Calculated properties

When Sn at the Al position (8-fold site) in trigonal CoAgAl$_3$ (P3m1, trigonal) (1 out of 18) is calculated with HSE06 hybrid DFT, the substitution energy is 0.49 eV. We ran r2SCAN meta-GGA on a neutral vacancy on the Cu sublattice (14-fold site) in tetragonal CaCu$_6$As$_2$ (P4/mmm, tetragonal) (36-atom supercell, referenced to the pure elements) and found that its defect formation energy is 1.04 eV. We ran GGA-PBEsol on a neutral Ta antisite on the Mo site in trigonal ordered TaW$_{1.5}$Mo$_{0.5}$N$_3$ (P3m1, trigonal) (48-atom supercell) and found that its density of electronic states g(E) within roughly 0.4 eV on either side of the Fermi level is 0.585 states/eV per atom. We ran vdW-DF-cx on a neutral vacancy on the Zr sublattice in monoclinic ordered SrZr$_{0.5}$Ti$_{0.5}$O$_3$ (C2/m, monoclinic) (40-atom supercell, referenced to the pure elements) (remark: doubtful: it includes the strain energy of another functional's geometry) and found that its defect formation energy is 16.00 eV. We ran GGA-PBEsol on Al substituting for Pd (site 1 of 4) in Pd20Te7 (R-3) (1 in 20) and found that its density of electronic states g(E) within roughly 0.4 eV on either side of the Fermi level is 0.416 states/eV per atom. When Mn at the Nb position in trigonal Nb$_2$C (P-3m1, trigonal) (1 out of 18) is calculated with r2SCAN+rVV10, the density of electronic states g(E) within roughly 0.4 eV on either side of the Fermi level is 0.409 states/eV per atom, the electron spin polarization in an energy window around E$_F$ is 1.35 % and the largest local spin magnetic moment μ$_{spin}$ is 3.034 Bohr magnetons. When orthorhombic ordered MoSTe$_{0.5}$Se$_{0.5}$ (Imm2, orthorhombic) is calculated with r2SCAN meta-GGA, the calculated band gap E$_g$ is 0.00 eV. When the monoclinic ordered In$_{0.8}$Ga$_{0.2}$As$_{0.6}$Sb$_{0.4}$ (0 1 0) surface (Cm, monoclinic) (4.4 Å slab) is calculated with r2SCAN meta-GGA, the ⟨d$_{NN}$⟩ is 2.570 Å, the separation of the film's two opposite outermost atomic planes is 3.368 Å and the minimum interatomic distance is 2.393 Å.